Calculated properties

compound & case & functional & remark & Δ_rS(298 K, 1 bar) [J/(mol K)] & ZPE contribution to the enthalpy of reaction [kJ mol⁻¹] \\
\hline
gas-phase formation of SiH2ClN(CH3)2 and SiHCl3 from SiH3N(CH3)2 and SiCl4 via ligand exchange & - & ωB97X-D3(BJ) & - & 8.9 & 4.0 \\
gas-phase formation of GeCl3N(CH3)2 and SiH3Cl from GeCl4 and SiH3N(CH3)2 via ligand exchange & - & ωB97X-D3(BJ) & - & 1.0 & 0.4 \\
the gas-phase ligand exchange In(CH3)3 + SiH2Cl2 → InH(CH3)2 + SiHCl2CH3 & - & ωB97X-D3(BJ) & - & -7.5 & -1.1 \\
gas-phase formation of AlClF2 and TiCl3F from AlF3 and TiCl4 via ligand exchange & - & ωB97X-D3(BJ) & - & 22.3 & -0.1 \\
the gas-phase addition WOF4 + SiH4 → WH(SiH3O)F4 & - & ωB97X-D3(BJ) & - & -110.1 & 7.3 \\
gas-phase protolysis IrCp(CO)2 + HCl → IrCl(CO)2 + CpH & - & ωB97X-D3(BJ) & - & 45.2 & 6.9 \\
gas-phase reaction HfI4 + Si(OH)(OSiH3)3 → Hf(OH)I3 + SiI(OSiH3)3 & second reactant: a molecular model of a lone silanol; surface modeled: silica & ωB97X-D3(BJ) & - & 12.3 & -3.4 \\
abstraction reaction RhCl(CO)2 + SiCl3 → Rh(CO)2 + SiCl4 in the gas phase & - & ωB97X-D3(BJ) & - & -30.1 & -1.2 \\
gas-phase silylation reaction Ti(CH3)Cl3 + Si2H6 → Ti(SiH3)(CH3)Cl2 + SiH3Cl & - & ωB97X-D3(BJ) & - & 23.8 & -2.2 \\
gas-phase formation of Ta(C2H5)Cl4 and Zn(C2H5)Cl from TaCl5 and Zn(C2H5)2 via ligand exchange & - & ωB97X-D3(BJ) & - & 4.4 & 2.5 \\
gas-phase formation of IrHCl2 and SiH3SiH2Cl from IrCl3 and Si2H6 via ligand exchange & - & ωB97X-D3(BJ) & - & 14.6 & 0.3 \\
gas-phase formation of Ni(CH2CHCH2)(C2H5) and Zn(CH2CHCH2)(C2H5) from Ni(CH2CHCH2)2 and Zn(C2H5)2 via ligand exchange & - & ωB97X-D3(BJ) & - & 22.7 & -4.0 \\
gas-phase ligand exchange Mo(CH2CHCH2)Cp(CO)2 + SiH2Cl2 → MoCpCl(CO)2 + SiH2ClCH2CHCH2 & - & ωB97X-D3(BJ) & - & 45.2 & -6.0 \\
the gas-phase protolysis CuCl + CH3CH(CH3)OH → Cu(CH3CH(CH3)O) + HCl & - & ωB97X-D3(BJ) & - & -15.0 & -13.5 \\
gas-phase formation of MoHCl4 and SiHCl3 from MoCl5 and SiH2Cl2 via ligand exchange & - & ωB97X-D3(BJ) & - & 8.7 & 0.1 \\
the gas-phase protolysis AlCl3 + HI → AlCl2I + HCl & - & ωB97X-D3(BJ) & - & 8.2 & 2.0 \\
abstraction reaction TaCl5 + SiCl3 → TaCl4 + SiCl4 in the gas phase & - & ωB97X-D3(BJ) & - & -3.9 & 1.4 \\
gas-phase ligand exchange Ti(CH3)2Cp2 + AlH3 → TiH(CH3)Cp2 + AlH2(CH3) & - & ωB97X-D3(BJ) & - & 44.5 & -0.8 \\
the gas-phase ligand exchange NbI5 + AlH(CH3)2 → NbHI4 + Al(CH3)2I & - & ωB97X-D3(BJ) & - & 10.3 & 5.8 \\
gas-phase formation of TiBr3I and SiH2BrI from TiBr4 and SiH2I2 via ligand exchange & - & ωB97X-D3(BJ) & - & 15.9 & 0.4 \\
the gas-phase reaction WF6 + Si(OSiH3)3 → WF5 + SiF(OSiH3)3 & second reactant: a molecular model of an E′ centre, which is a threefold Si with an unpaired electron; surface modeled: silica & ωB97X-D3(BJ) & - & 16.5 & 1.5 \\
gas-phase reaction Hf(CH3)2Cp2 + Si(O)(OSiH3)2 → Hf(OSi(CH3)(OSiH3)2)(CH3)Cp2 & second reactant: a molecular model of a silanone, which is an Si=O; surface modeled: silica & ωB97X-D3(BJ) & - & -203.9 & 11.6 \\
gas-phase reaction Hf(CH3O)(MeCp)2(CH3) + cyclo[NHSiH2NHSiH2] → Hf(cyclo[NSiH2NHSiH2])(MeCp)2(CH3) + CH3OH & second reactant: a molecular model of a silazane ring of two Si; surface modeled: silicon nitride & ωB97X-D3(BJ) & a structure keeps a stray imaginary mode & -21.1 & 3.0 \\
gas-phase protolysis Pt(MeCp)(CH3)3 + H2O2 → Pt(MeCp)(CH3)2(OOH) + CH4 & - & ωB97X-D3(BJ) & - & -36.1 & -2.6 \\